| crystal | symmetry | functional | remark | mixing energy relative to MgGeN2 and MgSiN2 in the Pna21 structure [meV atom⁻¹] |
|---|---|---|---|---|
| triclinic Mg4SiGe3N8 | P1 | PBE+D3 | doubtful: it includes the strain energy of another functional's geometry | 5.036 |
| Mg4Si3GeN8 | P1 | PBE+D3 | doubtful: it includes the strain energy of another functional's geometry | 5.164 |